With PET-MAD-S 1.6 (machine-learned potential), we obtain for Ge₂ZrSiO₆ in Pmm2 a volume of 12.4 Å³ per atom.
Calculations on In₂AlGaSb₃As in Amm2 with PET-OMat-S+D3(BJ) (machine-learned potential) yield a volume of 30.2 Å³ per atom.